DFT results

Formula, Space group, Theory, Result
orthorhombic KSbTe, Cmme, r²SCAN+rVV10, hyperbolic window width ΔE 3.59 eV; chroma 1; CIELAB L* 85; a* (CIE 1976 L*a*b*) -1; b* (yellowness/blueness) 0.00; minimum plasma energy over polarizations 0.83 eV
monoclinic InTlCl2, P21/m, G₀W₀@r²SCAN, "calculated minimum direct gap minus fundamental gap from G0W0, excluding exciton binding 0.13 eV"
orthorhombic Na2NO3Cl, Pnma, G₀W₀@r²SCAN, "calculated minimum direct gap minus fundamental gap from G0W0, excluding exciton binding 0.00 eV"
monoclinic NaLuSe2O8, C2/m, HSE06, static k value 8